Computed values

gas-phase dissociative ionization e⁻ + MoCp(OH) → MoCp + OH⁺ + 2 e⁻ / ωB97M-V//ωB97X-D3(BJ) (remark: not checked against measurements) / 0 K thermochemical threshold energy: 18.32 eV
ion-pair production in the gas phase (e + GeH3(NCO) → GeH2(NCO)⁺ + H⁻ + e) / r2SCAN-D4//ωB97X-D3(BJ) (remark: not checked against measurements) / 0 K thermochemical threshold energy: 10.61 eV
the gas-phase ion-pair formation e⁻ + BrCN → CBr⁻ + N⁺ + e⁻, parent molecule: cyanogen bromide / r2SCAN-D4//ωB97X-D3(BJ) (remark: not checked against measurements) / 0 K thermochemical threshold energy: 21.00 eV
gas-phase dissociative ionization e⁻ + Hf(MeCp)2Me(OMe) → Hf(MeCp)2(OMe) + CH3⁺ + 2 e⁻ / r2SCAN-D4//ωB97X-D3(BJ) (remark: not checked against measurements) / 0 K thermochemical threshold energy: 12.72 eV
MoF2 + O⁺ + 2e⁻ channel in the electron ionization of gas-phase MoOF2 / ωB97M-V//ωB97X-D3(BJ) (remark: not checked against measurements) / 0 K thermochemical threshold energy: 20.43 eV
Si(SH) + F⁺ + 2e⁻ channel in the electron ionization of gas-phase SiF(SH) / PBE0-D3(BJ)//ωB97X-D3(BJ) (remark: not checked against measurements) / 0 K thermochemical threshold energy: 23.34 eV
the gas-phase dissociative ionization e⁻ + SnCl2Br → SnCl2 + Br⁺ + 2 e⁻ / r2SCAN-D4//ωB97X-D3(BJ) (remark: not checked against measurements) / 0 K thermochemical threshold energy: 13.36 eV
ion-pair production in the gas phase (e + OsOF2 → OsF2⁺ + O⁻ + e) / PBE0-D3(BJ)//ωB97X-D3(BJ) (remark: not checked against measurements) / 0 K thermochemical threshold energy: 13.86 eV
the gas-phase dissociative electron attachment e⁻ + HfH2 → HfH + H⁻ / PBE0-D3(BJ)//ωB97X-D3(BJ) (remark: not checked against measurements) / 0 K thermochemical threshold energy: 2.33 eV
gas-phase dissociative electron attachment e⁻ + Ta(NtBu)H3 → Ta(NtBu)H2 + H⁻ / ωB97M-V//ωB97X-D3(BJ) (remark: not checked against measurements) / 0 K thermochemical threshold energy: 2.65 eV
gas-phase dissociative electron attachment e⁻ + 2-C5F8 → CF3CF2CCCF2⁻ + F, parent molecule: octafluoro-2-pentyne / ωB97M-V//ωB97X-D3(BJ) (remark: not checked against measurements) / 0 K thermochemical threshold energy: 2.52 eV
ion-pair production in the gas phase (e + MnBr(CO)4 → Mn(CO)4⁺ + Br⁻ + e) / PBE0-D3(BJ)//ωB97X-D3(BJ) (remark: not checked against measurements; a ground state's spin is unsure) / 0 K thermochemical threshold energy: 7.04 eV
gas-phase DEA reaction InF(NH2) + e⁻ → In(NH2) + F⁻ / ωB97M-V//ωB97X-D3(BJ) (remark: not checked against measurements) / 0 K thermochemical threshold energy: -0.21 eV
gas-phase dissociative ionization e⁻ + B(NMe3) → B⁺ + NMe3 + 2 e⁻ / PBE0-D3(BJ)//ωB97X-D3(BJ) (remark: not checked against measurements) / 0 K thermochemical threshold energy: 9.73 eV
dissociative ionization of gaseous WCl4(OH) to WCl4⁺ + OH + 2e⁻ by electron impact / ωB97M-V//ωB97X-D3(BJ) (remark: not checked against measurements) / 0 K thermochemical threshold energy: 11.71 eV
the gas-phase dissociative ionization e⁻ + GeCl2(OEt) → GeCl(OEt) + Cl⁺ + 2 e⁻ / r2SCAN-D4//ωB97X-D3(BJ) (remark: not checked against measurements) / 0 K thermochemical threshold energy: 15.08 eV
dissociative electron capture by gaseous OsO3F2 to give OsO3F⁻ and atomic fluorine / r2SCAN-D4//ωB97X-D3(BJ) (remark: not checked against measurements) / 0 K thermochemical threshold energy: 0.42 eV
gas-phase dissociative electron attachment e⁻ + nPr → C3H6 + H⁻, parent molecule: propyl radical / ωB97M-V//ωB97X-D3(BJ) (remark: not checked against measurements) / 0 K thermochemical threshold energy: 0.63 eV
ion-pair production in the gas phase (e + TaOF → TaF⁺ + O⁻ + e) / PBE0-D3(BJ)//ωB97X-D3(BJ) (remark: not checked against measurements) / 0 K thermochemical threshold energy: 13.91 eV
gas-phase dissociative ionization e⁻ + Si(OH)(OEt)2 → Si(OEt)2 + OH⁺ + 2 e⁻ / ωB97M-V//ωB97X-D3(BJ) (remark: not checked against measurements) / 0 K thermochemical threshold energy: 16.17 eV
dissociative ionization of gaseous Ru(CO)2(PH3) to Ru(CO)(PH3)⁺ + CO + 2e⁻ by electron impact / ωB97M-V//ωB97X-D3(BJ) (remark: not checked against measurements; unsure, as CCSD(T) disagrees) / 0 K thermochemical threshold energy: 8.14 eV
the gas-phase dissociative electron attachment e⁻ + PH2(OSiMe3) → PH2⁻ + OSiMe3 / CCSD(T)//ωB97X-D3(BJ) (remark: not checked against measurements) / 0 K thermochemical threshold energy: 2.78 eV
gas-phase dissociative ionization e⁻ + As(OMe)3 → As(OMe)2⁺ + OCH3 + 2 e⁻ / CCSD(T)//ωB97X-D3(BJ) (remark: not checked against measurements) / 0 K thermochemical threshold energy: 10.33 eV
the gas-phase dissociative electron attachment e⁻ + AlClBr → AlBr + Cl⁻ / CCSD(T)//ωB97X-D3(BJ) (remark: not checked against measurements) / 0 K thermochemical threshold energy: -0.55 eV
gas-phase dissociative ionization e⁻ + TeHMe → TeH + CH3⁺ + 2 e⁻ / r2SCAN-D4//ωB97X-D3(BJ) (remark: not checked against measurements) / 0 K thermochemical threshold energy: 12.18 eV
gas-phase dissociative ionization e⁻ + Ga(MeCp)Me2 → GaMe2 + MeCp⁺ + 2 e⁻ / r2SCAN-D4//ωB97X-D3(BJ) (remark: not checked against measurements; a ground state's spin is unsure) / 0 K thermochemical threshold energy: 10.60 eV
dissociative electron capture by gaseous SeBr(NH2) to give Se(NH2)⁻ and atomic bromine / ωB97M-V//ωB97X-D3(BJ) (remark: not checked against measurements) / 0 K thermochemical threshold energy: 0.68 eV
gas-phase electron-impact dissociative ionization e + CHF=CH → CHFC⁺ + H + 2e, parent molecule: 2-fluorovinyl radical / B2GP-PLYP-D3(BJ)//ωB97X-D3(BJ) (remark: not checked against measurements) / 0 K thermochemical threshold energy: 15.07 eV
gas-phase dissociative ionization e⁻ + Sc(vinyl)Cl2 → Sc(vinyl)Cl⁺ + Cl + 2 e⁻ / r2SCAN-D4//ωB97X-D3(BJ) (remark: not checked against measurements) / 0 K thermochemical threshold energy: 11.55 eV
gas-phase dissociative ionization e⁻ + C6F5 → C6F4 (SMILES Fc1c#cc(F)c(F)c1F) + F⁺ + 2 e⁻, parent molecule: pentafluorophenyl radical / B2GP-PLYP-D3(BJ)//ωB97X-D3(BJ) (remark: not checked against measurements) / 0 K thermochemical threshold energy: 21.08 eV
gas-phase dissociative electron attachment e⁻ + GaH2(OtBu) → GaH2⁻ + OtBu / r2SCAN-D4//ωB97X-D3(BJ) (remark: not checked against measurements) / 0 K thermochemical threshold energy: 2.77 eV
dissociative ionization of gaseous Rh(SiH3)(CO)4 by electron impact to give Rh(SiH3)(CO)3 + CO⁺ + 2 e⁻ / r2SCAN-D4//ωB97X-D3(BJ) (remark: not checked against measurements) / 0 K thermochemical threshold energy: 14.86 eV